Computed values

tetragonal SrZnPF (P4/nmm, no. 129), at 600 kelvin by r2SCAN => lattice thermal conductivity (κ_l) along [100] 3.2 W m⁻¹ K⁻¹, lattice thermal conductivity along the b axis 3.2 W m⁻¹ K⁻¹, lattice thermal conductivity κ_l in the c direction 2.2 W m⁻¹ K⁻¹
BaLa2MnS5 (I4/mcm), at 300 K by r2SCAN => lattice thermal conductivity 1.3 W m⁻¹ K⁻¹, k_L (no isotope scattering) 1.3 W m⁻¹ K⁻¹, κ_L at 100 nm grain size 1.1 W m⁻¹ K⁻¹, thermal diffusivity of the lattice 0.83 mm²/s, C_V per unit volume 1.57 MJ/(m³ K), heat-capacity-weighted mean anharmonic linewidth relative to frequency (%) 3.5
CrVO3 (R3c), at 300 K by r2SCAN+U => lattice thermal conductivity (κ_l) along [100] 28 W m⁻¹ K⁻¹, lattice thermal conductivity along the b axis 28 W m⁻¹ K⁻¹, lattice thermal conductivity κ_l in the c direction 31 W m⁻¹ K⁻¹
trigonal Dy₂O₂(CN₂) (P-3m1, no. 164), at 600 kelvin by r2SCAN => lattice thermal conductivity (κ_l) along [100] 4.9 W m⁻¹ K⁻¹, lattice thermal conductivity along the b axis 4.9 W m⁻¹ K⁻¹, lattice thermal conductivity κ_l in the c direction 3.0 W m⁻¹ K⁻¹